| Crystal | Symmetry | Method | Bandwidth of hyperbolic dispersion [eV] | Mean imaginary part of the interband dielectric function from 800 to 2500 nm |
|---|---|---|---|---|
| Y8AsP3Se4 | R-3m | DFT (r2SCAN) | 0.00 | 3.8 |
| Mg6Ag5Ge | P2/m, monoclinic | DFT (r2SCAN) | 0.00 | 53 |
| InGa3Bi | C2/m | DFT (r2SCAN) | 0.00 | 105 |
| La4Ni3Pt | Pmm2, orthorhombic | DFT (r2SCAN) | 0.00 | 25 |
| Ta4CuB | P4/mcc, tetragonal | DFT (r2SCAN) | 0.00 | 44 |
| LaRh2Ga | Pmmn, orthorhombic | DFT (r2SCAN) | 0.00 | 29 |
| Ti2TaS6 | P-31m, trigonal | r²SCAN+rVV10 | 0.30 | 5.4 |
| Ba2Pt4SnBi3 | P-4m2, tetragonal | r²SCAN+rVV10 | 0.00 | 27 |
| Cu4Au4Al3 | I4/mmm, tetragonal | DFT (r2SCAN) | 0.00 | 48 |
| Ca2Pt4Al3 | Cmce, orthorhombic | DFT (r2SCAN) | 0.00 | 50 |
| La3Au4Ga2 | C2/m, monoclinic | DFT (r2SCAN) | 0.00 | 39 |
| Pd6BiTe | P4/mmm, tetragonal | DFT (r2SCAN) | 0.00 | 35 |
| TiFe4Si2 | P42/mnm | DFT (r2SCAN) | 0.00 | 42 |
| PrMg2Cu9 | P63/mmc | DFT (r2SCAN) | 0.00 | 61 |
| Sc9Mg5Ni4 | P4/mmm, tetragonal | DFT (r2SCAN) | 0.00 | 41 |
| La8NiAu2 | C2/m | DFT (r2SCAN) | 0.00 | 54 |
| BaAuAlGe2 | I4mm | DFT (r2SCAN) | 0.00 | 27 |
| Y4RhSn8 | Pmm2, orthorhombic | DFT (r2SCAN) | 0.00 | 39 |
| Sr2MgPd3Sn4 | P-4m2, tetragonal | DFT (r2SCAN) | 0.00 | 29 |
| Ca3RhIn3Sn2 | P-62m, hexagonal | DFT (r2SCAN) | 0.00 | 22 |
| Zr2ZnN | P63/mmc, hexagonal | DFT (r2SCAN) | 0.02 | 26 |
| Ca6IrTe2 | P-62m | r²SCAN+rVV10 | 0.05 | 21 |
| Eu2SnS4 | Pbam | r²SCAN+rVV10 | 0.00 | 5.8 |
| Cu2NiGe | I4/mmm, tetragonal | DFT (r2SCAN) | 0.00 | 22 |
| Sr3Ag3Ga8 | Immm | DFT (r2SCAN) | 0.00 | 29 |
| CaYPd4Al2 | P-6m2, hexagonal | DFT (r2SCAN) | 0.00 | 29 |
| La2PdAu4Ga3 | P-4m2 | DFT (r2SCAN) | 0.00 | 38 |
| ZnGa3 | P4/mmm | DFT (r2SCAN) | 0.00 | 46 |
| Dy2Pd2In | P4/mbm, tetragonal | DFT (r2SCAN) | 0.00 | 42 |
| Y5MgCu4 | P4/mmm | DFT (r2SCAN) | 0.00 | 32 |
| Sc2RhGa3 | Fmmm, orthorhombic | DFT (r2SCAN) | 0.00 | 30 |
| AuIn3Sn | C2/m, monoclinic | DFT (r2SCAN) | 0.00 | 77 |